Compound, Symmetry, Functional, Result
GeHgS4Tl2, No. 121, r2SCAN+rVV10, electron effective mass 0.58 electron masses
LiPd2Zn, No. 225, r²SCAN, resistivity at 300 K of a square wire 8 nm wide in r2SCAN 26.4 μΩ cm